A neutral Si interstitial in Si4Ge3Sn in Pm (under +0.75% of biaxial strain in the (100) plane (on the ordered crystal's own axes), 32-atom cell) was studied in HSE06, where its computed gap between filled and empty levels equals 0.000 eV.

An atomically thin sheet of Nb1 S6 W2 in Cm (2 ML) was studied in LDA, where its density of states within about 0.2 eV of the Fermi level equals 0.348 states/eV per atom.